Simulation summary

- Nd$_2$Cu$_2$O$_5$ [Pbam]: DFT-r2SCAN r.m.s. amplitude of vibration of oxygen parallel to the a axis at 298 K 0.093 Å, rms displacement of O along the b axis at 298 K 0.097 Å, O c-axis RMS displacement at 298 K 0.084 Å